Task: estimate the LDA result for the neutral V_N defect in LaN₂ [I4/mmm] (supercell of 24 atoms, under lanthanum-rich conditions) (remark: doubtful: it includes the strain energy of another functional's geometry).
Answer: ΔEf -1.31 eV

Task: estimate the PBEsol result for Cd4SSe3 [Amm2].
Answer: formation energy per atom -0.58 eV/atom

Task: estimate the r2SCAN result for MgPtAl [Pnma].
Answer: unit cell dimension a 6.444 Å, b 4.024 Å and length of lattice vector c 7.769 Å

Q: What does r2SCAN give for the Pd₂NiTe₆(010) surface [C2/m] (6.0 Å thin film)?
A: The specific surface energy is 0.53 J m-2.

Task: estimate the vdW-DF2 result for a neutral Ag vacancy (13-fold site) in Ag2Sn [P-62m] (27-atom cell, Sn-rich) (remark: doubtful: it includes the strain energy of another functional's geometry).
Answer: ΔEf -0.50 eV

Q: What does SevenNet-0 (machine-learned potential) give for the Ce_Eu defect in EuCuOSe [P4/nmm] (1 in every 8 substituted)?
A: The substitution energy E_sub is -2.41 eV.

Task: estimate the WC result for the Br_Cl defect in Cu₂Te₂O₅Cl₂ [P4̄] (1 in every 8 substituted) (remark: not the ground state).
Answer: net spin magnetic moment per cell 6.002 μB and largest atomic spin magnetic moment 0.555 μB

Task: estimate the BEEF-vdW result for Ta₂ReMn [Pmma].
Answer: formation energy per atom -0.34 eV/atom

Q: What does PBEsol give for the Pt_Ga defect in wolframite-type gallium orthotantalate [P2/c] (1 in every 4 substituted)?
A: The substitution energy E_sub is 4.95 eV.

Task: estimate the r2SCAN result for a neutral O interstitial in SrMg2Ti2O7 [Imm2] (24-atom cell).
Answer: maximum displacement of a host atom from its unrelaxed position 0.951 Å

Q: What does PBEsol give for the Nb_Ti defect in Ti₃Rh₂In₃ [P6̄2m] (1 in every 9 substituted)?
A: The N(E) within ~0.4 eV of EF is 0.688 states/eV per atom.

Task: estimate the r²SCAN+D3(BJ) result for the (001) surface of K2SCl6 [C2/m] (11.1 Å film).
Answer: IP 6.59 eV